orthorhombic TiSi2 (space group Cmcm, orthorhombic), interstitial Sn (Sn_{i}) diffusion, axes a < c < b by r2SCAN → Sn magnetic moment in the lowest-energy configuration 0 Bohr magnetons, ground-state relaxation volume 30.4 Å³, d_min(Sn-Si) in the lowest-energy configuration 2.57 Å, d_min(Sn-Ti) in the lowest-energy configuration 2.67 Å